* TlAlSb2 (space group P-4m2): SevenNet-l3i5 (machine-learned potential) atomic volume 34 Å³ per atom
* chromium monoboride (space group Pnma): MS2 density of states within about 0.2 eV of the Fermi energy 0.688 states/eV per atom
* ZrWSe₄, 2D sheet: GGA-PBEsol (remark: doubtful) density of states within about 0.2 eV of the Fermi energy 0.547 states/eV per atom
* cubic perovskite calcium titanate: r²SCAN Voigt–Reuss–Hill shear modulus 116.5 GPa, Young's modulus E in the Hill approximation 291.3 GPa, elastic stiffness constant C11 372.1 GPa, elastic stiffness constant C12 106.0 GPa, elastic stiffness constant C44 106.5 GPa [expt.: CaTiO3 (perovskite, Pnma): shear modulus = 104 GPa]